First-principles data

When hexagonal lanthanum oxide (under uniaxial strain of +2% in the [11-20] direction) is calculated with MACE-MPA-0 (machine-learned potential), the lowest optical phonon at the zone centre (negative if imaginary) is 90.09 cm⁻¹.
When Y2ScInN4 in #139 ((110)-plane biaxial strain: -1%) is calculated with DFT (PBE), the lowest optical phonon at the zone centre (negative if imaginary) is 103.0 cm⁻¹.
We ran SevenNet-l3i5 (machine-learned potential) on Ag2Sb8O21 in #12 and found that its lowest optical phonon at the zone centre (negative if imaginary) is 46.44 cm⁻¹.
When HgBe2STe2 in #156 is calculated with PET-OMat-S (machine-learned potential), the lowest optical phonon at the zone centre (negative if imaginary) is 25.24 cm⁻¹.